## hexagonal Cl2 Hg1 N1 O3 Rb1 (space group P6$_{3}$/mmc)
HSE results
calculated E$_{g}$: 5.0 eV

## TiNbC (space group P-3m1), P-3m1 order with 25% unlike pairs
r²SCAN results
atomic volume: 14 Å^3/atom

## tetragonal Ni-Fe-Co compound Ni$_{5}$FeCo$_{4}$ (space group P4/mmm)
WC results
D(E) averaged from about 0.2 eV below to about 0.2 eV above E$_{F}$: 1.396 states/eV per atom
spin polarization around the Fermi energy: -77.92 %
maximum local spin moment: 2.708 Bohr magnetons

## tetragonal copper magnesium germanide (Cu$_{6}$MgGe) (space group P4/mmm)
HISS results
remark: doubtful: it relaxed to a cell whose proportions differ from the given one's by over 8%
calculated E$_{g}$: 0.0 eV